Computed values

harmonic transition-state theory on rev-vdW-DF2 run on H-transfer step from adsorbed CH3CH2CHC to the Ru(0001) surface, CH3CH2CHC* → CH2CH2CHC* + H* (remark: this method missed its lab check on barriers) finished: log10 of the forward rate coefficient in s⁻¹ at 200 °C = 6.8, log10 of the forward rate coefficient in s⁻¹ at 300 °C = 7.8, log10 of the forward rate coefficient in s⁻¹ at 400 °C = 8.5, log10 of the reverse rate constant in s⁻¹ at 300 °C, per site at unit coverages = 6.4
HSE06 run on ordered Hf0.5Zr0.5O2 (Pc), Pt-on-Hf substitution, total magnetization (μB): 1 for q = +1, 0 for q = 0 (remark: such values missed their lab check) finished: relaxation energy in charge state +1, from the equilibrium geometry of charge state 0 = 0.93 eV, SHR in charge state +1, from the geometry of charge state 0 = 24, effective vibrational energy ħΩ of the charge +1 state along the +1/0 configuration coordinate = 31 meV, relaxation energy in charge state 0, from the equilibrium geometry of charge state +1 = 1.02 eV, SHR in charge state 0, from the geometry of charge state +1 = 26, effective vibrational energy ħΩ of the charge 0 state along the +1/0 configuration coordinate = 33 meV
DD-PBE0 run on fluorine incorporated in place of oxygen in a low-density amorphous InGaZnO4 network (mass density 4.75 g/cm³) (remark: a learned potential made the glass; not checked against measurements; the sites that gave a value needn't be typical) finished: intersite standard deviation of the energy change on filling the oxygen vacancy (per ½F2 consumed, vacant site charge +2, filled site charge +1, εF at the CBM) = 0.51 eV
ωB97M-V//ωB97X-D3(BJ) (ωB97X-V for some structures) run on metathesis reaction WF6 + BH3 → WHF5 + BH2F in the gas phase finished: κ_Eckart (highest TS, 100 °C) = 1, κ_Eckart (highest TS, 200 °C) = 1, κ_Eckart (highest TS, 300 °C) = 1, κ_Eckart (highest TS, 400 °C) = 1
PBEsol run on (La, Al) co-substituted perovskite SrTiO3 (1 La on Sr sites and 1 Al on Ti sites per 4 formula units), lowest-energy arrangement identified, (001) epitaxial film, biaxial misfit strain +3%, P1, apc ≤ bpc (remark: the same calculation in r2SCAN+rVV10 missed its lab check; for one orientation of the dopants; the cell is polar, so this may be a frozen ferroelectric's response; r2SCAN+rVV10 missed a lab check of how strain shifts anatase's soft mode; omits the quantum motion that keeps real SrTiO3 non-polar) finished: soft-mode frequency ωs in the a direction = 117 cm⁻¹, ω_soft (E ∥ b) = 44 cm⁻¹, soft-mode frequency along the c axis = 130 cm⁻¹, relative contribution of the soft mode to the lattice dielectric constant along a = 0.10, relative weight of the soft mode in the phonon part of the permittivity (E ∥ b) = 0.39, proportion of the ionic dielectric response along c arising from the soft phonon = 0.17
harmonic transition-state theory on RPBE//rev-vdW-DF2 run on transfer of one H atom from adsorbed cyclo[CH2CH2CH2CH2CH2CH2] to the surface, giving cyclo[CH2CH2CH2CH2CH2CH]*, on the silicon-terminated (110) facet of Mo3Si (remark: the barrier may be too low, as DFT didn't follow the whole path) finished: log10 of the reverse rate constant in s⁻¹ at 300 °C, per site at unit coverages = 4.8, common logarithm of the reaction probability per molecule striking the surface from the gas at 300 °C = -19.0
r2SCAN ΔSCF run on amorphous indium gallium zinc oxide with an atomic ratio of In:Ga:Zn = 3:1:1, O atom (of a hydroxyl; neighbours Ga at 2.15 Å (which has 5 O), In at 2.16 Å (5 O); H at 0.967 Å; 0.97 Å from the defect) at interstitial H (charge +1; as a hydroxyl; nearest metals Ga at 2.6 Å, In at 2.6 Å, In at 2.6 Å, In at 3.0 Å and Zn at 3.2 Å) (remark: a learned potential made the glass; without the cell's charged background, about 0.2 eV higher per unit of positive charge) finished: O 1s core-level binding energy shift relative to the O average in the defect-free film = 1.97 eV
r2SCAN+rVV10 run on amorphous Si36N22C28H54 (SiCN:H, [H] = 39 at.%), one CO2 molecule, at the top of the barrier in one periodic cell's bottleneck, closest contact 2.37 Å between O of the gas and H of the glass, opening centred 2.18 Å from the nearest atom of the undisturbed structure (remark: the glass is a bond-switching model; for the intact gas, which may also react with the glass; the top is approximate, as no saddle converged) finished: net Bader charge on the molecule = -0.04 e, max. bond length (molecule) = 1.170 angstrom, maximum displacement magnitude among the glass matrix atoms = 0.58 angstrom, glass strain energy = 0.11 eV
r²SCAN run on amorphous indium gallium zinc oxide with an atomic ratio of In:Ga:Zn = 1:1:2, H atom (of a hydroxyl; nearest O at 0.966 and 2.61 Å; its O has Ga at 1.88 Å (which has 4 O), In at 2.15 Å (4 O)) at interstitial H (charge -1; as a hydroxyl; nearest metals Ga at 2.4 Å, In at 2.6 Å, Zn at 2.9 Å, Ga at 3.1 Å and Ga at 3.3 Å) (remark: such values missed their lab check, which had only other elements; a learned potential made the glass; metals trap two of the electrons, and in HSE06 such forms are almost never as stable as charge +1; includes a lasting rearrangement of the glass) finished: ²H quadrupole coupling constant C_Q = 0.299 MHz, η (EFG) = 0.07
harmonic transition-state theory on RPBE//rev-vdW-DF2 run on reaction SiCl2N(C(CH3)(NCH3))(CH3)* → SiClN(C(CH3)(NCH3))(CH3)* + Cl* on Sc/Si-terminated ScSi(010) (axes c < a < b) finished: log10 of the forward rate coefficient in s⁻¹ at 200 °C = 10.6, log10 of the forward rate coefficient in s⁻¹ at 300 °C = 11.0, log10 of the forward rate coefficient in s⁻¹ at 400 °C = 11.2
r2SCAN+rVV10 run on P on Se's site in free-standing monolayer SnSe (puckered) (remark: depends on the cell's size; a lower bound, as the guest's own compounds aren't counted; not checked against measurements) finished: ΔHf of the neutral defect, Sn-rich, P referenced to black P = 1.03 eV, ΔHf of the neutral defect, Se-rich, P referenced to black P = 1.68 eV
PBEsol ΔSCF on r2SCAN+rVV10 geometries run on Rh(111) (clean surface), Zn atom (in C2H5Zn; bonded to C, and to 3 Rh of the surface) of reacted ZnEt2 (split into C2H5Zn (on Rh) and C2H5 (on Rh)), θ = 1.01 nm⁻² (remark: not checked against measurements; other products may be lower) finished: core-level Zn 2p3/2 binding-energy shift (relative to Zn bonded to 2 C in gaseous ZnEt2, after adding the adsorbate-free surface's work function) = -2.33 eV